WC run on MoRbSeO6 (#149) finished: density of states N(E) averaged over approximately E_F ± 0.2 eV = 0.205 states/eV per atom
r2SCAN+SOC run on Au2CuAsS4 (#121), on the lattice of CuAu2AsSe4 finished: density of states N(E) averaged over approximately E_F ± 0.2 eV = 0.489 states/eV per atom
HSE run on Pt2MoW (#139), on the lattice of WMoRh2 finished: density of states N(E) averaged over approximately E_F ± 0.2 eV = 0.590 states/eV per atom, avg. Fermi velocity v_F = 4.530 10⁵ m/s
GGA-PBEsol run on Li2MgCd (Fm-3m) finished: density of states N(E) averaged over approximately E_F ± 0.2 eV = 0.352 states/eV per atom, avg. Fermi velocity v_F = 9.774 10⁵ m/s, Drude ħω_p (rms average over x, y and z) = 7.190 eV, mean ρ_0 × λ over crystal directions = 9.794 10⁻¹⁶ Ω m²
LDA (VWN) run on Al4FeCr3 (#123) (remark: not the ground state) finished: density of states N(E) averaged over approximately E_F ± 0.2 eV = 0.919 states/eV per atom, spin polarisation of the electronic states near the Fermi level = -13.34 %, highest spin moment of any atom = 2.385 μB
PBEsol+SOC run on AlNiCoTi (#47) finished: density of states N(E) averaged over approximately E_F ± 0.2 eV = 0.789 states/eV per atom
HSE03 run on RhIr (#141) finished: density of states N(E) averaged over approximately E_F ± 0.2 eV = 0.854 states/eV per atom, avg. Fermi velocity v_F = 6.094 10⁵ m/s
HISS run on Ta5Rh2 (I4/mmm) finished: density of states N(E) averaged over approximately E_F ± 0.2 eV = 0.638 states/eV per atom
HSE run on La2Ru3Pt (R-3m) finished: density of states N(E) averaged over approximately E_F ± 0.2 eV = 0.387 states/eV per atom
DFT-LDA run on Mo4Nb (#166) finished: density of states N(E) averaged over approximately E_F ± 0.2 eV = 0.521 states/eV per atom
GGA-PBEsol run on hexagonal Mn3Ge (P63/mmc), -0.75% uniaxial strain along [0001] finished: density of states N(E) averaged over approximately E_F ± 0.2 eV = 1.286 states/eV per atom, spin polarisation of the electronic states near the Fermi level = 53.00 %, highest spin moment of any atom = 1.448 μB, strain energy = 0.684 meV atom⁻¹, stress along the uniaxial loading direction (positive for tension) = -2.612 GPa; vs experiment: unstrained Mn3Ge (hexagonal, P63/mmc): ordered moment 2 μB (for Mn, neutron diffraction)
optB88-vdW run on Mo3Zr3N4 (#155) finished: density of states N(E) averaged over approximately E_F ± 0.2 eV = 0.542 states/eV per atom
rMS-RPBEl run on CuAg2 (#140) finished: density of states N(E) averaged over approximately E_F ± 0.2 eV = 0.312 states/eV per atom
r2SCAN+SOC run on TiHf3CN3 (#47) finished: density of states N(E) averaged over approximately E_F ± 0.2 eV = 0.356 states/eV per atom
MS-PBEl run on Rh3Al (I4/mmm) finished: density of states N(E) averaged over approximately E_F ± 0.2 eV = 0.627 states/eV per atom, avg. Fermi velocity v_F = 2.692 10⁵ m/s
WC run on In3Al2N4As (R3m), -3% biaxial strain in the (10-10) plane, other dimensions held finished: density of states N(E) averaged over approximately E_F ± 0.2 eV = 0.049 states/eV per atom
vdW-DF-cx run on AlHfPtPd (F-43m) finished: density of states N(E) averaged over approximately E_F ± 0.2 eV = 0.547 states/eV per atom, avg. Fermi velocity v_F = 5.043 10⁵ m/s
DFT-LDA run on Ni3FeCo4 (#229) finished: density of states N(E) averaged over approximately E_F ± 0.2 eV = 1.740 states/eV per atom, spin polarisation of the electronic states near the Fermi level = -67.44 %, highest spin moment of any atom = 2.469 μB
HSE run on B2 NiMn (Pm-3m), +1.5% uniaxial strain along [111] finished: density of states N(E) averaged over approximately E_F ± 0.2 eV = 0.134 states/eV per atom, spin polarisation of the electronic states near the Fermi level = 100 %, highest spin moment of any atom = 4.078 μB, strain energy = 1.773 meV atom⁻¹, stress along the uniaxial loading direction (positive for tension) = 3.405 GPa
LAK run on GeSi3 (#148) finished: density of states N(E) averaged over approximately E_F ± 0.2 eV = 0.033 states/eV per atom
HSE run on Pd5SbGe (#123) finished: density of states N(E) averaged over approximately E_F ± 0.2 eV = 0.285 states/eV per atom
HISS run on Ir2LaB2 (#70) finished: density of states N(E) averaged over approximately E_F ± 0.2 eV = 0.310 states/eV per atom
r²SCAN run on SnPd5 (#5) finished: density of states N(E) averaged over approximately E_F ± 0.2 eV = 0.580 states/eV per atom
HSEsol run on CoHf2N (#63), -2.4% uniaxial strain along [010], other dimensions held finished: density of states N(E) averaged over approximately E_F ± 0.2 eV = 0.324 states/eV per atom, strain energy = 9.328 meV atom⁻¹, stress along the uniaxial loading direction (positive for tension) = -9.619 GPa